First-principles data

1. La5Sb3 (space group P63/mcm), (0001) surface, ending in half a plane of La over La3Sb3: r2SCAN+rVV10 vacuum work function 2.45 eV